First-principles data

[r²SCAN] tetragonal PrCoSb2 in P4/nmm, tetragonal: crystallographic density Dx = 7.64 g/cm³, E_compound − E_competing phases = 87 meV/atom, Fermi-level density of states = 0.38 per eV per atom
[r²SCAN] tetragonal CoAl12 in I4/mmm, tetragonal: crystallographic density Dx = 3.21 g/cm³, E_compound − E_competing phases = 47 meV/atom, cohesion energy = 3.75 eV per atom, Fermi-level density of states = 0.34 per eV per atom
[vdW-DF3-opt2] rhombohedral Sc2PI2 in R-3m, rhombohedral: crystallographic density Dx = 4.76 g/cm³, E_compound − E_competing phases = -66 meV/atom, Fermi-level density of states = 0.34 per eV per atom
[GGA-PBE] tetragonal CeRh2Si2 in I4/mmm, tetragonal: crystallographic density Dx = 7.88 g/cm³, E_compound − E_competing phases = -62 meV/atom, cohesion energy = 6.05 eV per atom, Fermi-level density of states = 1.08 per eV per atom
[r²SCAN+rVV10] tetragonal LiCoAs in P4/nmm, tetragonal: crystallographic density Dx = 5.64 g/cm³, E_compound − E_competing phases = 9 meV/atom, cohesion energy = 3.68 eV per atom, Fermi-level density of states = 0.59 per eV per atom
[r²SCAN] trigonal Ti3As4Se2S4 in P-3m1, trigonal: crystallographic density Dx = 4.15 g/cm³, E_compound − E_competing phases = 5 meV/atom, cohesion energy = 4.25 eV per atom, Fermi-level density of states = 0.23 per eV per atom
[r²SCAN+rVV10] delafossite AgInO2 in R-3m: crystallographic density Dx = 7.25 g/cm³, E_compound − E_competing phases = -21 meV/atom, cohesion energy = 4.15 eV per atom
[GGA-PBE] CsCl-type YAg: crystallographic density Dx = 6.75 g/cm³, E_compound − E_competing phases = -62 meV/atom, cohesion energy = 3.71 eV per atom, Fermi-level density of states = 0.60 per eV per atom
[r²SCAN+rVV10] hexagonal CsMgBr3 in P63/mmc, hexagonal: crystallographic density Dx = 4.14 g/cm³, E_compound − E_competing phases = -39 meV/atom, cohesion energy = 3.32 eV per atom
[r²SCAN+rVV10] monoclinic Hg2PCl2 in C2/m, monoclinic: crystallographic density Dx = 7.09 g/cm³, E_compound − E_competing phases = -15 meV/atom, cohesion energy = 2.16 eV per atom
[GGA-PBE] orthorhombic La5InN4 in Cmmm, orthorhombic: crystallographic density Dx = 6.61 g/cm³, E_compound − E_competing phases = 69 meV/atom, cohesion energy = 5.53 eV per atom, Fermi-level density of states = 0.19 per eV per atom
[r²SCAN+rVV10] Ac2RuIn in Pmmn, no spin: crystallographic density Dx = 9.09 g/cm³, cohesion energy = 4.57 eV per atom, Fermi-level density of states = 0.818 per eV per atom
[r²SCAN] cubic Ac2ZnGeO6 in Fm-3m, cubic: crystallographic density Dx = 9.24 g/cm³, E_compound − E_competing phases = 14 meV/atom, cohesion energy = 5.75 eV per atom
[r²SCAN] hexagonal PuNi5 in P6/mmm, hexagonal: crystallographic density Dx = 11.16 g/cm³, E_compound − E_competing phases = -38 meV/atom, cohesion energy = 4.64 eV per atom, Fermi-level density of states = 0.92 per eV per atom; vs expt.: density 10.8 g/cm³ (CaZn5 type, X-ray)
[r²SCAN+rVV10] BaAu2Te2 in P-3m1: crystallographic density Dx = 8.52 g/cm³, E_compound − E_competing phases = 101 meV/atom, cohesion energy = 3.75 eV per atom, Fermi-level density of states = 0.04 per eV per atom
[r²SCAN] tetragonal ThIrSi3 in I4mm, tetragonal: crystallographic density Dx = 9.54 g/cm³, E_compound − E_competing phases = -16 meV/atom, cohesion energy = 6.27 eV per atom, Fermi-level density of states = 0.35 per eV per atom
[r²SCAN+rVV10] monoclinic RaAcI5 in P21/m, monoclinic: crystallographic density Dx = 5.47 g/cm³, E_compound − E_competing phases = 82 meV/atom, cohesion energy = 3.68 eV per atom
[r²SCAN] triclinic Rb3K5Nb8N16 in P-1, triclinic: crystallographic density Dx = 3.98 g/cm³, E_compound − E_competing phases = -1 meV/atom, cohesion energy = 5.21 eV per atom
[r²SCAN+rVV10] AgCd4 in P-3m1: crystallographic density Dx = 9.24 g/cm³, E_compound − E_competing phases = 44 meV/atom, cohesion energy = 1.70 eV per atom, Fermi-level density of states = 0.25 per eV per atom
[r²SCAN+rVV10] CdAs2H6I2 in C2/m: crystallographic density Dx = 3.90 g/cm³, E_compound − E_competing phases = 62 meV/atom, cohesion energy = 2.35 eV per atom
[r²SCAN] monoclinic Li5AgO3 in P21/m, monoclinic: crystallographic density Dx = 3.61 g/cm³, cohesion energy = 3.80 eV per atom
[r²SCAN] rhombohedral ordered Na0.5Li0.5Cl in R-3m, rhombohedral: crystallographic density Dx = 2.16 g/cm³, E_compound − E_competing phases = 14 meV/atom, cohesion energy = 3.38 eV per atom
[r²SCAN] Cu7Hg2Ga7Cl32 in P1: crystallographic density Dx = 3.31 g/cm³, E_compound − E_competing phases = 36 meV/atom, cohesion energy = 2.88 eV per atom
[r²SCAN] trigonal Pt2GaPb2 in P-3m1, trigonal: crystallographic density Dx = 12.51 g/cm³, E_compound − E_competing phases = 74 meV/atom, cohesion energy = 4.32 eV per atom, Fermi-level density of states = 0.47 per eV per atom
[r²SCAN] cubic CaSc2O4 in Fd-3m, cubic: crystallographic density Dx = 3.46 g/cm³, E_compound − E_competing phases = 25 meV/atom, cohesion energy = 6.74 eV per atom; vs expt.: CaSc2O4 (Pnma): density 3.89 g/cm³
[r²SCAN] rhombohedral Li3Ba4RhP2 in R3m, rhombohedral: crystallographic density Dx = 4.08 g/cm³, E_compound − E_competing phases = 47 meV/atom, cohesion energy = 3.20 eV per atom, Fermi-level density of states = 0.20 per eV per atom
[r²SCAN] cubic Ba2PtAg in Fm-3m, cubic: crystallographic density Dx = 7.96 g/cm³, cohesion energy = 3.68 eV per atom, Fermi-level density of states = 0.49 per eV per atom
[r²SCAN+rVV10] tetragonal Li2CdGeSe4 in I-4, tetragonal: crystallographic density Dx = 4.36 g/cm³, E_compound − E_competing phases = -15 meV/atom, cohesion energy = 3.30 eV per atom; vs expt.: Li2CdGeSe4 (orthorhombic): density 4.357 g/cm³ (calculated from X-ray cell)
[r²SCAN] monoclinic La3CNF2 in P21/m, monoclinic: crystallographic density Dx = 6.21 g/cm³, E_compound − E_competing phases = 64 meV/atom, cohesion energy = 5.94 eV per atom
[r²SCAN] monoclinic LiGaSi2N4 in Pm, monoclinic: crystallographic density Dx = 3.96 g/cm³, E_compound − E_competing phases = 116 meV/atom, cohesion energy = 5.15 eV per atom
[r²SCAN] hexagonal Hf4CS in P-6m2, hexagonal: crystallographic density Dx = 11.87 g/cm³, E_compound − E_competing phases = 31 meV/atom, cohesion energy = 6.96 eV per atom, Fermi-level density of states = 0.30 per eV per atom
[r²SCAN] tetragonal ErBe2Si2 in I4/mmm, tetragonal: crystallographic density Dx = 5.55 g/cm³, E_compound − E_competing phases = 134 meV/atom, Fermi-level density of states = 0.33 per eV per atom